compound; symmetry; theory; bulk modulus B [GPa]
MnCuAl; P4/nmm; MACE-MPA-0 (machine-learned potential); 153